At the rev-vdW-DF2 level, Ta_5 on single-layer MoTe₂ (lowest form found, unreacted with the surface) (remark: the same calculation in r2SCAN+rVV10 missed its lab check) shows an energy per atom relative to the bulk metal of 2.91 eV and a binding energy per atom against free atoms (positive if bound) of 5.35 eV.